Simulation summary

| Compound | Space group | System | Theory | Result |
|---|---|---|---|---|
| ordered Cd$_{0.5}$Hg$_{0.5}$Se | R3m | - | PET-OMat-S (machine-learned potential) | bulk modulus 43 GPa |
| TaRu3N4 | P-3m1 | - | PET-OMat-S (machine-learned potential) | volume 10.9 Å³ per atom |
| delafossite CuAlO$_{2}$ | R-3m | (0001) plane strained biaxially by -1.6% | DFT-r2SCAN | energy relative to the unstrained cell 7.012 meV/atom; mean in-plane stress, positive in tension -6.545 GPa |
| mullite-type Bi$_{2}$Al$_{4}$O$_{9}$ | - | +1% axial strain in the [010] direction | DFT-PBE | longest distance from Bi to its first shell of neighbours 2.434 Å; mean transverse strain -0.276 % |